DFT results

transition-state theory on rev-vdW-DF2//r²SCAN+rVV10 predicts that the reaction N-H* + Hf(MeCp)2Me(OMe) → N-Hf(MeCp)2Me* + MeOH (Hf(MeCp)2Me(OMe) = methoxo(methyl)bis(methylcyclopentadienyl)hafnium) on α-cristobalite SiO2(101) with 4.9 NH2 per nm² (1.63 nm² cell, gas at 10 Pa) (remark: this method missed its lab check on sticking probabilities; the slab has a lower form; the surface is metastable, as it has a lower form) has a log10 of the net rate per site in s⁻¹ at 150 °C, for this reaction in the absence of competing ones of -10.3, a log10 of the net rate per site in s⁻¹ at 250 °C, for this reaction in the absence of competing ones of -9.1, a log10 of the net rate per site in s⁻¹ at 350 °C, for this reaction in the absence of competing ones of -8.4 and a log10 of the net rate per site in s⁻¹ at 450 °C, for this reaction in the absence of competing ones of -7.8.